DFT results

r2SCAN run on (100) Au3Cu surface (#139), 4.0 Å slab finished: density of states within about 0.2 eV of the Fermi level = 0.351 states/eV per atom
PBEsol run on (10-10) ScPd2Ga surface (#194), 11.1 Å slab finished: work function = 3.83 eV
PBEsol run on Ca3YAl8 (#156) finished: density of states within about 0.4 eV of the Fermi level = 0.529 states/eV per atom
optB86b-vdW run on In3GaAl4As8 (#6) finished: formation energy = -0.34 eV per atom
r2SCAN+D3(BJ) run on ScOI (#12) finished: mean electron effective mass = 1.57 electron masses
PBEsol run on CaEuPBr (P2/m) finished: volume = 26.5 Å³ per atom
PBEsol run on Sc4Ag2ZnAl (#166), neutral Al-site vacancy, 32-atom simulation cell finished: density of states within about 0.4 eV of the Fermi level = 1.015 states/eV per atom
HSE06 run on BaPdGa6 (#123), Li incorporated on the Pd sublattice, 1 out of 4 finished: substitution energy = 1.72 eV